Calculated properties

1. sinoite (Si₂N₂O), Ni(Si) defect, charge -2, spin 1, about C1 symmetry, nucleus: Ni with 1 O at 1.88 Å and 3 N at 1.93 to 1.96 Å, part of the defect and with the most spin: PBEsol on HSE06 geometries (remark: transition-metal guests' couplings missed their lab check; much of the isotropic part may be the PAW potential's error; the orbital term is left out, and may be large) ⁶¹Ni isotropic hyperfine coupling constant a_iso 33.0 MHz
2. h-BN in P63/mmc, C on N's site next to Mg on B's site, at the measured lattice, charge +1, spin 1/2, about Cs symmetry, nucleus: N with 3 B at 1.44 to 1.45 Å, 2.45 Å from the atom with the most spin, mean of 2 alike, the higher in isotropic coupling's size of 2 such: HSE p contribution to the site's PAW-sphere spin magnetisation 0.025 electrons
3. zinc-blende SiGe in F-43m, Ni on Si's site, an ordered alloy, charge -2, spin 1, about C3v symmetry, nucleus: Ni with 4 Ge at 2.33 Å, part of the defect and with the most spin: DD-PBE0 on HSE06 geometries (remark: transition-metal guests' couplings missed their lab check; the orbital term is left out, and may be large) ⁶¹Ni anisotropic hyperfine interaction constant b (A∥ = a + 2b) 12.4 MHz
4. Si1 Ti1 in #62, Ru(Si) defect, rich limits set by the pure elements or spontaneous vacancies, ignoring other compounds: r²SCAN (remark: not checked against measurements) Ru impurity formation energy in the Ti-rich limit, referenced to bulk Ru -0.05 eV, Ru impurity formation energy in the Si-rich limit, referenced to bulk Ru 1.56 eV
5. OH-terminated amorphous InGaZnO₄ (6.9 OH nm⁻²), N atom (in C6H18N3Ta; bonded to 2 C and Ta; N-C 1.45 Å, N-Ta 1.99 Å; one of 2 alike) of the adsorbed product of the step O-H* + O-Ta(NMe2)4* → (O)2Ta(NMe2)3* + HNMe2 (earlier: Ta(NMe2)5 binds at O-H and loses NMe2 as HNMe2), coverage 0.86 per nm²: r2SCAN+rVV10 (remark: one small patch, and a learned potential made the glass; the surface is metastable, as it has a lower form; the product may have lower forms) vertical distance above the highest heavy atom of the adsorbate-free surface 2.0 Å
6. Al3 Ga1 P4 in #215, Si(P) defect, an ordered alloy: r2SCAN with HSE06 band edges (remark: this method missed its lab check on levels) zero-phonon line for electron capture in charge state 0 1.57 eV, Franck–Condon shift for electron capture at charge 0 0.27 eV, average phonon energy for electron capture in charge state 0 43 meV, lower bound on the Huang–Rhys factor S for electron capture in charge state 0 6.2, classical NMP barrier (e⁻ capture, initial charge state 0) 1.55 eV, 300 K emission peak width (FWHM) for capture of a CBM electron by the 0 charge state 0.31 eV
7. elementary step SiH₂SiH₂* → 2SiH₂* on CoSi₂(110) (Co/Si-terminated): rev-vdW-DF2 (remark: the saddle has no imaginary mode on a rigid slab; the barrier may be far too high, as the path may not begin at the reactant's lowest pose) breaking Si–Si bond length in the transition state 3.99 Å, Q_ads^TS (Bader, net) 0.12 e, ZPE correction to Ea,fwd 0.00 eV
8. (001)-oriented polar orthorhombic Hf₀.₅Zr₀.₅O₂ (space group Pca2_1) between short-circuited nitrogen-terminated WN(0001) electrodes, 8 cation planes thick, ordered alloy, NiAs-type WN strained to fit the film, abrupt single-domain model, polarization counted from cubic fluorite: self-consistent HSE06 on r2SCAN+rVV10 geometries (remark: not checked against measurements; the electrode is strained by up to 7.2%; the relaxation didn't fully converge; an electrode reconstructed; a hybrid is unreliable in the metal) out-of-plane E-field in the film (negative if depolarizing) 12.5 MV/cm
9. amorphous InZnO_x (In/Zn = 2/1), O atom (bonded to 4 In at 2.12 to 2.26 Å), defect-free, quenched sample 7: HSE06 on r2SCAN geometries (remark: such values missed their lab check; a learned potential made the glass) nuclear quadrupole coupling constant C_Q of ¹⁷O -0.76 MHz
10. Mo1 P1 in #187, Nᵢ migration, in the slowest direction, along [001]: r2SCAN + harmonic transition-state theory (remark: not checked against measurements; most of the impurity would be trapped at vacancies, so a measured diffusivity would be lower) log₁₀ D (D in m²/s) at 100 °C -38.9, log₁₀ D (D in m²/s) at 400 °C -24.1, log₁₀ D (D in m²/s) at 800 °C -17.3, diffusion Ea (local Arrhenius slope, 400 °C) 2.46 eV, base-10 logarithm of the Arrhenius prefactor for diffusion in m²/s at 400 °C -5.7
11. W–N bond cleavage in WO₂(OH)-NHWO₂OH (a cluster model of an oxidized tungsten nitride surface) by HF₂⁻ in aqueous solution, 3 further explicit waters, etchant at 1 mol/L, a path on which the metal first binds the new group: LC-ωPBE-D3(BJ)/SMD//B3LYP-D4 (remark: this method missed its lab check; includes the metal's uptake of water; the metal may hold too few waters; forms with a further bridge, which can be much lower, were left out) free energy of the pre-reaction complex with respect to the isolated reactants at 25 °C -60.7 kJ mol⁻¹, Gibbs energy of activation for TS1 measured from the separated reactants (W-F formation and H transfer, 25 °C) -41.3 kJ mol⁻¹, ΔG of the intermediate vs. separated reactants (bond intact, new ligand other than H2O on the metal, 25 °C) -95.6 kJ mol⁻¹, ΔG‡(TS2) with respect to the separated reactants for W–N bond scission at 25 °C -61.4 kJ mol⁻¹, G(product complex) − G(separated reactants) at 25 °C -169.0 kJ mol⁻¹
12. SnS-type Janus monolayer SnSiTe₂ having Si–Te atoms on the top face and Sn–Te atoms on the bottom face, in a form with no polar shift, on the polar form's lattice: HSE06 on r2SCAN+rVV10 geometries (remark: not checked against measurements) energy difference ΔE relative to the polar phase 269.83 meV per 4-atom cell
13. OH-terminated amorphous HfO₂ (6.7 OH nm⁻²), surface Hf atom (bonded to 7 O, and to Cl of the adsorbate; 3.3 Å below the adsorbate-free surface's top heavy atom) beside intact adsorbed SiMe2Cl2, coverage 0.84 per nm²: r2SCAN ΔSCF on r2SCAN+rVV10 geometries (remark: its lab check passed, but had no case like this; one small patch, and a learned potential made the glass; its calibration, in a metal, may not carry over; at best metastable, as a reacted form is lower; a bond of the surface opens; less sure for a transition metal in a compound) EB(Hf 4f7/2) (adsorbate-free surface E_vac = 0, calibrated to one experimental line) 20.95 eV
14. one Y atom on a free-standing InSe monolayer missing one Se atom from its upper face: HSE06+rVV10 on r2SCAN+rVV10 geometries (remark: the same calculation in r2SCAN+rVV10 missed its lab check; may not be converged) penetration transition-state energy vs. free atom -3.40 eV, energy at the through-sheet saddle point with respect to an adatom on the defect-free sheet 0.08 eV
15. Pb-doped GaN (P63mc, 1.39% of Ga sites substituted, 6.1×10²⁰ cm⁻³), periodic array of neutral dopants, at the undoped r2SCAN lattice, no spin-orbit coupling: LAK on r2SCAN geometries (remark: not checked against measurements) computed majority-spin in-gap impurity band centroid above the valence band edge 2.00 eV, computed onset of the in-gap majority-spin impurity band (VBM set to zero) 1.83 eV, computed highest energy of the dopant-induced gap band in the majority spin channel with respect to the VBM 2.04 eV, in-gap impurity band filling (majority spin) 100 %, proportion of the impurity-induced majority-spin gap states residing on lead 31 %, contribution from the neighbours of Pb to the impurity band in the band gap (majority spin) 52 %
16. substrate-free (100) film of beta-Ga₂O₃ (C2/m) made up of 6 cationic layers, indexed on a 12.2 × 3.0 × 5.8 Å cell, 2×1 cell, bare, doped with 1 Si for Ga and 1 N for O per 35 Å² cell, dopants in the middle layers: one-shot HSE06 on r2SCAN+rVV10 orbitals and geometries (remark: not checked against measurements; the k-mesh can miss a band edge) surface ionization potential on the side where the vacuum level lies higher 7.88 eV, surface ionization potential on the side where the vacuum level lies lower 7.18 eV, EA (higher-vacuum-level surface) 4.69 eV, electron affinity χ at the face with the lower vacuum level 3.99 eV, computed band gap Eg (counting any surface states) 3.19 eV
17. Re interstitial in a-Ni₆₀Nb₄₀, relaxed from the largest voids, mean over sites: r²SCAN (remark: this method missed its lab check; a learned potential made the glass; single hops understate the barrier to diffusion) smallest single-jump activation barrier 1.69 eV
18. zinc-blende GaAs, Vac(As)–Be(Ga) pair, net spin 1 μB at charge +1 and 0 μB at charge 0, in a metastable form at charge +1 and 0: HSE (remark: one charge is never the lowest (negative U); from an extrapolated curve; such values missed their lab check) reorganization energy in charge state +1, from the optimized geometry of charge state 0 0.70 eV
19. Ta<sub>4</sub>N<sub>3</sub> in I4/mmm, Au replacing N, NaCl-type lattice with ordered vacancies, most favourable of the nonequivalent sites: RPBE on r2SCAN geometries (remark: not checked against measurements) dissolution energy of Au with bulk Au and N₂ as reference states 7.32 eV
20. freestanding 2H-phase WS₂ monolayer with one S atom replaced by P under 2% in-plane biaxial tension: dielectric-dependent range-separated hybrid r2SCAN (remark: depends on the cell's size; a charge is only barely stable; such values missed their lab check) trap level Et − Ev (+/0) 0.04 eV, trap depth Ec − Et (+/0) 2.38 eV, CTL (+1/0) w.r.t. vacuum -6.28 eV
21. 4H-SiC in P63mc, P on Si's site next to Ti on Si's site, 4H polytype, charge 0, spin 1/2, on the quasi-cubic site of Si and the quasi-cubic site of Si, about C1 symmetry, nucleus: Si with 4 C at 1.85 to 1.91 Å, 3.17 Å from the atom with the most spin: r2SCAN on HSE06 geometries Voronoi spin population of the atom 0.015 electrons
22. diffusion of the pair of substitutional Al and a vacancy on Si sites along the (211) twin boundary in C11b MoSi2: GGA-PBEsol (remark: not checked against measurements) [1-20] migration barrier 1.61 eV, [21-5] migration barrier 1.61 eV, excess migration barrier over bulk for the easiest direction 0.99 eV
23. O13 Sn4 Sr5 in #36: LDA (remark: this method missed its lab check) computed band gap Eg 2.45 eV
24. C on Si's site with added H near the interface of nitrided SiO2 on 4H-SiC(11-20), 0.9 Å into the 4H-SiC from interface 1: HSE (remark: one site in one model; the passivant doesn't stay bonded at the defect; this method missed its lab check) thermodynamic transition level ε(+1/0) relative to the 4H-SiC valence band maximum 2.21 eV, thermodynamic transition level ε(0/-1) relative to the 4H-SiC valence band maximum 2.31 eV